Calculated properties

monoclinic gallium oxide, (C_{O}–Zn_{Ga}) defect complex
functional: HSE06
metastable (4+/3+) transition level above the valence band: 1.27 eV
metastable (4+/3+) transition level below the conduction band: 2.92 eV
metastable (3+/2+) triple donor level above the valence band: 3.42 eV
metastable (3+/2+) triple donor level below the conduction band: 0.76 eV
metastable (2+/+) double donor level above the valence band: 2.84 eV
metastable (2+/+) double donor level below the conduction band: 1.35 eV